Formula, Symmetry, System, Theory, Remark, ΔH_f [eV per atom], lab value
monoclinic B4P2AsSb, Cm, -, HSE06, -, -0.12, -
tetragonal CaLa2As2, P4/mbm, -, PET-OMat-S (machine-learned potential), -, -1.23, -
monoclinic AlInO3, C2/m, -, r²SCAN, -, -2.59, -
Sc6Ir3RhSn2, I4mm, -, PBEsol, -, -0.89, -
cubic potassium hexafluorogermanate, -, -, TM, doubtful: it includes the strain energy of another functional's geometry, -2.83, K2GeF6 (P-3m1): formation enthalpy -2603 kJ/mol (298 K)
Ti3Si5C8, P3m1, -, MACE-MPA-0 (machine-learned potential), -, -0.13, -
rhombohedral Ca4Ag3Bi, R-3m, -, vdW-DF-cx, -, -0.49, -
tetragonal PtTe, P42/mmc, -, SevenNet-0 (machine-learned potential), -, -0.21, -
orthorhombic Fe2Co5Ge, Pbam, -, MACE-MPA-0 (machine-learned potential), -, -0.05, -
trigonal ordered Hg0.25Zn0.75S, P3m1, -, HSE06, -, -0.77, -
rhombohedral Co3CuAl3, R3m, -, r²SCAN, doubtful: it includes the strain energy of another functional's geometry, -0.05, -
WMoSSe3, Pmc21, -, MACE-MPA-0+D3(BJ) (machine-learned potential), -, -0.72, -
orthorhombic Yb2Ni4AsP3, Amm2, -, r²SCAN, -, -0.97, -
Mg4Co3RhSi2, Amm2, -, PBEsol, -, -0.34, -
MgGaAlSe3Te, P1, -, PBEsol+D3(BJ), -, -0.72, -
hexagonal Zr3Rh2PdIn3, P-62m, -, MS-PBEl, -, -0.74, -
triclinic Nb3W2Mo3, P-1, -, r²SCAN+SOC, doubtful: it includes the strain energy of another functional's geometry, -0.11, -
trigonal Ba3InSb2O9, P-3m1, -, r²SCAN, -, -2.33, -
orthorhombic In3PAs2, Imm2, -, WC, doubtful: it includes the strain energy of another functional's geometry, -0.21, -
monoclinic Bi8Te3SeS2, Pm, -, r²SCAN+D3(BJ), -, -0.26, -
hexagonal CoIn6Bi2, P-62m, -, r²SCAN+rVV10, -, 0.08, -
triclinic Ti4Ru2Ir, P-1, -, GAM, doubtful: it includes the strain energy of another functional's geometry, -0.63, -
tetragonal ordered In0.5Ga0.5As, I-42m, -, GAM, -, -0.20, -
tetragonal AcSbOSe2, P4/nmm, "two-dimensional crystal, thickness 1 layer", LDA, -, -1.72, -
monoclinic Cd4ZnSe3S2, C2, -, r²SCAN, -, -0.79, -
monoclinic MgBrAt, C2/m, "two-dimensional crystal, thickness 1 layer", PET-MAD-S 1.6+D3(BJ) (machine-learned potential), -, -1.42, -
monoclinic TiHfPt2Se8, P2/m, -, r²SCAN+rVV10, doubtful: it includes the strain energy of another functional's geometry, -0.85, -
monoclinic Rh2CuAl8, C2/m, -, PET-MAD-S 1.6 (machine-learned potential), -, -0.48, -
monoclinic La6GeTe5, C2/m, -, r²SCAN, -, -1.76, -
orthorhombic Ca2CoCuO4, Cmmm, -, PBEsol, -, -1.74, -
tetragonal FeCoGa, I4mm, -, r²SCAN, doubtful, -0.12, -
Ag2CuIn4, C2/m, -, LDA, doubtful: it includes the strain energy of another functional's geometry, -0.02, -